{"formula": "LiAg2TaSe4", "sg": "I-4", "case": "-3% uniaxial strain along [100]", "xc": "SG4", "energy relative to the unstrained cell [meV/atom]": 1.564, "uniaxial stress, positive in tension [GPa]": -0.632}
{"formula": "rhombohedral In3Ga3PAs5", "sg": "No. 146", "case": "under uniaxial strain of -0.5% in the [0001] direction", "xc": "vdW-DF2", "energy relative to the unstrained cell [meV/atom]": 0.223, "uniaxial stress, positive in tension [GPa]": -0.459}
{"formula": "orthorhombic Al5Sb3Te3", "sg": "No. 25", "case": "+1% (001) biaxial strain", "xc": "DFT (PBEsol)", "energy relative to the unstrained cell [meV/atom]": 1.260, "mean in-plane stress, positive in tension [GPa]": 0.660}
{"formula": "orthorhombic Sb2O3", "sg": "No. 56", "case": "under uniaxial strain of -0.75% in the [001] direction", "xc": "DFT (PBEsol)", "energy relative to the unstrained cell [meV/atom]": 0.326, "uniaxial stress, positive in tension [GPa]": -0.695}
{"formula": "trigonal Pt3Ir2Co5 intermetallic", "sg": "No. 156", "case": "+0.75% (0001) biaxial strain", "xc": "PET-OMat-S (machine-learned potential)", "energy relative to the unstrained cell [meV/atom]": 2.029, "mean in-plane stress, positive in tension [GPa]": 3.192}
{"formula": "MAX-phase V2GaC", "case": "under biaxial strain of +2% in the (0001) plane, other dimensions fixed", "xc": "CHGNet 0.3.0 (machine-learned potential)", "energy relative to the unstrained cell [meV/atom]": 7.316, "mean in-plane stress, positive in tension [GPa]": 4.847}
{"formula": "Co4NiCu5", "sg": "Cm", "case": "-1.2% biaxial strain in the (100) plane", "xc": "EAM (force field)", "energy relative to the unstrained cell [meV/atom]": 2.713, "mean in-plane stress, positive in tension [GPa]": -3.247}
{"formula": "α-NiMoO4", "case": "+1.6% (100) biaxial strain", "xc": "SevenNet-l3i5 (machine-learned potential)", "energy relative to the unstrained cell [meV/atom]": 3.194, "mean in-plane stress, positive in tension [GPa]": 2.489}
{"formula": "orthorhombic Y3InS6 (yttrium indium sulfide)", "sg": "No. 36", "case": "under uniaxial strain of -0.75% in the [100] direction", "xc": "SevenNet-0 (machine-learned potential)", "energy relative to the unstrained cell [meV/atom]": 0.378, "uniaxial stress, positive in tension [GPa]": -0.673}
{"formula": "cubic BiTe (bismuth telluride)", "sg": "No. 225", "case": "+0.75% (001) biaxial strain", "xc": "GFN1-xTB (tight binding)", "energy relative to the unstrained cell [meV/atom]": 2.513, "mean in-plane stress, positive in tension [GPa]": 1.576}
{"formula": "monoclinic Mg2Cd5STe6", "sg": "No. 8", "case": "under uniaxial strain of -2% in the [010] direction", "xc": "PET-OMAD-S (machine-learned potential)", "energy relative to the unstrained cell [meV/atom]": 1.605, "uniaxial stress, positive in tension [GPa]": -0.790}
{"formula": "InAl3P4", "sg": "Amm2", "case": "-1% biaxial strain in the (100) plane", "xc": "GFN1-xTB (tight binding)", "energy relative to the unstrained cell [meV/atom]": 1.828, "mean in-plane stress, positive in tension [GPa]": -1.282}
{"formula": "cubic CS2", "sg": "No. 205", "case": "-1.6% (001) biaxial strain", "xc": "rev-vdW-DF2", "energy relative to the unstrained cell [meV/atom]": 0.509, "mean in-plane stress, positive in tension [GPa]": -0.104}
{"formula": "PbTi3O7", "sg": "P21/m", "case": "+3% uniaxial strain along [010]", "xc": "PET-OMat-S (machine-learned potential)", "energy relative to the unstrained cell [meV/atom]": 6.642, "uniaxial stress, positive in tension [GPa]": 5.609}
{"formula": "monoclinic MoSe2 (molybdenum selenide)", "sg": "No. 12", "case": "+0.75% (100) biaxial strain", "xc": "DFT (LDA)", "energy relative to the unstrained cell [meV/atom]": 1.374, "mean in-plane stress, positive in tension [GPa]": 1.462}
{"formula": "trigonal Cd3Zn5S6Te2", "sg": "No. 156", "case": "+0.8% (0001) biaxial strain", "xc": "DFT (PBEsol)", "energy relative to the unstrained cell [meV/atom]": 1.026, "mean in-plane stress, positive in tension [GPa]": 0.874}
{"formula": "trigonal Cs2MnF6 (cesium manganese fluoride)", "sg": "No. 164", "case": "+2% (0001) biaxial strain", "xc": "PET-OMat-S (machine-learned potential)", "energy relative to the unstrained cell [meV/atom]": 2.029, "mean in-plane stress, positive in tension [GPa]": 0.865}
{"formula": "La3Pd2Ge4", "sg": "C2/m", "case": "+0.5% uniaxial strain along [010]", "xc": "MACE-MPA-0 (machine-learned potential)", "energy relative to the unstrained cell [meV/atom]": 0.151, "uniaxial stress, positive in tension [GPa]": 0.419}
{"formula": "tetragonal Ta3NbRu4 intermetallic", "sg": "No. 139", "case": "under uniaxial strain of -0.8% in the [110] direction", "xc": "PET-MAD-S 1.6 (machine-learned potential)", "energy relative to the unstrained cell [meV/atom]": 0.673, "uniaxial stress, positive in tension [GPa]": -1.733}
{"formula": "rhombohedral InGaZnO4 (indium gallium zinc oxide)", "sg": "No. 160", "case": "+1.5% (10-10) biaxial strain", "xc": "DFT (PBEsol)", "energy relative to the unstrained cell [meV/atom]": 3.599, "mean in-plane stress, positive in tension [GPa]": 3.494}
{"formula": "LaBiS", "sg": "P4/nmm", "case": "-2.4% biaxial strain in the (001) plane", "xc": "PET-OMat-S (machine-learned potential)", "energy relative to the unstrained cell [meV/atom]": 18.97, "mean in-plane stress, positive in tension [GPa]": -4.706}
{"formula": "dolomite-type MgCdC2O6", "sg": "R-3", "case": "-4.5% uniaxial strain along [11-20], other dimensions held", "xc": "DFT (r2SCAN)", "energy relative to the unstrained cell [meV/atom]": 17.96, "uniaxial stress, positive in tension [GPa]": -12.33}
{"formula": "tetragonal Cd5OTe4", "sg": "No. 119", "case": "uniaxially strained by -3.6% along [001], zero transverse strain", "xc": "SevenNet-0+D3(BJ) (machine-learned potential)", "remark": "doubtful: it relaxed to a cell whose proportions differ from the given one's by over 8%", "energy relative to the unstrained cell [meV/atom]": 6.599, "uniaxial stress, positive in tension [GPa]": -1.942}
{"formula": "rhombohedral GeSb2Te4", "sg": "No. 160", "case": "under uniaxial strain of +1.2% in the [11-20] direction", "xc": "r²SCAN+rVV10", "energy relative to the unstrained cell [meV/atom]": 0.819, "uniaxial stress, positive in tension [GPa]": 0.709}